Calculated properties

compound & space group & case & theory & remark & result & experiment \\
\hline
tiemannite (HgSe) & - & - & r2SCAN+D3(BJ) & - & calculated band gap 0.00 eV & band gap 0.0 eV (zero-gap material) \\
Sr2OCl2 & Cmmm & on the lattice of Ba2OCl2 & mBJ & doubtful & hole mass (harmonic mean over directions) 4.913 m_e & - \\
Ni$_{3}$Cu$_{3}$Al$_{2}$ & R-3m & - & DFT-LDA & doubtful: it includes the strain energy of another functional's geometry & formation energy -0.28 eV/atom & - \\
MgZn2O3 & P3m1 & - & r2SCAN meta-GGA & - & volume 11.8 Å³/atom & - \\